Simulation summary

Calculations on Ru2HfSi (space group P4/mmm, #123) with MS0 (remark: doubtful: the cell and its end members may not have kept one structure) yield an energy of mixing from RuSi and RuHf in the Pm-3m structure of 3.210 meV/atom.